Ca6NaNi3O12 (R32) was studied in r²SCAN, where its mass density equals 4.19 g/cm3, its energy above the convex hull of competing phases equals 17 meV atom⁻¹ and its cohesion energy equals 5.09 eV atom⁻¹.

HgMg2O3 (C2/m) was studied in r2SCAN+rVV10, where its mass density equals 7.09 g/cm3 and its cohesion energy equals 4.30 eV atom⁻¹.

Within r2SCAN+rVV10, CoNi2P (P42/n) is found to have a mass density of 8.07 g/cm3, an energy above the convex hull of competing phases of 53 meV atom⁻¹, a cohesion energy of 4.96 eV atom⁻¹ and an electronic density of states at the Fermi level N(E_F) of 0.49 per eV per atom.

Within r²SCAN, AlB2Ir4PtSc2 (P4/mbm) is found to have a mass density of 13.62 g/cm3, a cohesion energy of 6.78 eV atom⁻¹ and an electronic density of states at the Fermi level N(E_F) of 0.197 per eV per atom.